| compound | symmetry | case | functional | result |
|---|---|---|---|---|
| Ti₅CuBi₃ (213̄0) surface | P6₃/mcm, hexagonal | - | r2SCAN+rVV10 | work function 4.12 eV |
| Hf₂CuAs | P2₁/m, monoclinic | - | r2SCAN+rVV10 | magnetic moment 0.00 μB per atom |
| Mg₃SeS₂ | Cc, monoclinic | start: r²SCAN | GW (G0W0@r2SCAN) | calculated band gap 5.11 eV |
| TaSn2 | Fddd | (011) surface, slab: large | RPBE | adsorption energy of F by RPBE -1.703 eV |